First-principles data

Ge3Sn (P3m1, trigonal) | PBEsol | enthalpy of formation: 0.06 eV atom⁻¹